Crystal, System, Functional, Remark, Result
S at the coincidence interface of Ru(0001) with two sheets of graphene, "one solute atom per 0.82 nm², matched at 13:16 surface cells, rotated by 13.9°, graphene strained by -1% and -1%", RPBE+D4, "the same calculation in r2SCAN missed its lab check; an idealized interface, with no sites tried inside the graphene; its dispersion energy is unsure; its electronic state is unsure", "segregation-induced change in the ideal work of separation per solute atom left on the graphene side (Rice-Wang, negative = embrittling) 3.40 eV"
fcc Rh Σ5 (001) twist grain boundary containing Ge, Γ = 1/0.72 atoms/nm², DFT-r2SCAN, only its sign was checked against measurements, "ΔW_sep per solute atom (Rice-Wang), solute at the most stable site of either fracture surface, negative for embrittlement -0.66 eV; change in work of separation per unit area (solute at its most stable site on either fracture surface) -0.15 J m⁻²"
interstitial F at the coincidence interface of Al-terminated θ-CuAl2(001) with Ta-terminated WC-type TaN(0001), "one solute atom per 1.08 nm², matched at 3:15 surface cells, rotated by 15°, TaN strained by 0.1% and -3.7%", DFT-PBEsol, "the same calculation in r2SCAN missed its lab check; an idealized interface, with no sites tried inside the TaN; the conductor would break within itself first; the fracture surfaces are metastable", "Rice-Wang embrittlement energy per solute atom, signed negative for embrittlers and positive for cohesion enhancers, solute ending up on the TaN fracture surface -1.25 eV"
As at the Cu Σ3 (111)[1-10] symmetric tilt GB (fcc), Γ = 1/0.66 atoms/nm², DFT-r2SCAN, only its sign was checked against measurements, "ΔW_sep per solute atom (Rice-Wang), solute at the most stable site of either fracture surface, negative for embrittlement -1.31 eV; change in work of separation per unit area (solute at its most stable site on either fracture surface) -0.32 J m⁻²"